compound & symmetry & functional & remark & net spin moment [Bohr magnetons per atom] \\
\hline
Li3MnAgAs2 & I212121 & r2SCAN & - & 0.00 \\
TlBiF6 & R-3m & r2SCAN & - & 0.00 \\
LiBO2 & P41212 & PBE & - & 0.00 \\
CsNbCl6 & C2/c & HSEsol & - & 0.00 \\
Chevrel phase HoMo6S8 & - & r2SCAN & 4f moments left out & 0.00 \\
LuFeSi & Pnma & PBEsol & - & 0.00 \\
CaZr(BO3)2 & R-3c & r2SCAN & - & 0.00 \\
Li2AgO2 & C2/m & HSE06 & - & 0.00 \\
Gd6FeBi2 & P-62m & r2SCAN & - & 5.12 \\
GaAlP2 & R3m & r2SCANh & - & 0.00 \\
LiF & P-6m2 & HSE06 & - & 0.00 \\
Co2V2O7 & C2/c & r2SCAN+U & - & 0.00 \\
WFe4NiAl4 & R-3m & r2SCAN & - & 0.00 \\
Y2Te4O11 & C2/c & r2SCAN & - & 0.00 \\
CeCr2B6 & Immm & r2SCAN & - & 0.00 \\
HfTaTeI7 & P2 & r2SCAN+D4 & - & 0.00 \\
SrSnN2 & I-42d & PBE & - & 0.00 \\
Rb3Li2CrTe4 & P21/m & r2SCAN & - & 0.30 \\
FeRuSb2O8 & Imm2 & r2SCAN+U & - & 0.00 \\
Ni2Ge & Pnma & r2SCAN & - & 0.00 \\
Li2NiF4 & P1 & HSE06 & - & 0.17 \\
Li2Ti3Ag5 & P4/nmm & PBEsol & - & 0.00 \\
GdPd2Au2 & Cmmm & r2SCAN & - & 0.00 \\
MnVCl5 & C2/m & r2SCANh & - & 1.00 \\